Task: estimate the rev-vdW-DF2 result for an ordered monolayer of the phosphonic acid C6H6F9O3P (R-PO(OH)2 → RPO3H* + H*, R = 1H,1H,2H,2H-perfluorohexyl, H* on a surface anion) on bare wurtzite ZnO(10-10) (2.39 molecules per nm², 2 per cell) (remark: this kind of calculation missed its lab check).
Answer: monolayer thickness (from the uncoated surface's top atom to the molecules', not counting H) 7.9 Å

Task: estimate the rev-vdW-DF2 result for an ordered monolayer of the alcohol C18H38O (R-OH → RO* + H*, R = octadecyl, H* on a surface anion) on unpassivated (110) face of rutile-structured SnO2 (grafting density 3.11 molecules/nm², 2 per simulation cell) (remark: this kind of calculation missed its lab check; sensitive to the slab's thickness).
Answer: monolayer thickness (from the uncoated surface's top atom to the molecules', not counting H) 12.8 Å